Simulation summary

nickel ferrite (P4₁22), temperature: 300 by Boltzmann equation in r2SCAN+U → average phonon linewidth-to-frequency ratio at room temperature from the Boltzmann transport equation with r2SCAN+U 1.20 %, relative contribution of phonon coherences to the lattice thermal conductivity at room temperature (BTE, r2SCAN+U) 2.53 %
cryolite-type sodium hexafluorochromate(III) by Boltzmann equation in r2SCAN+U → average phonon linewidth-to-frequency ratio at room temperature from the Boltzmann transport equation with r2SCAN+U 9.75 %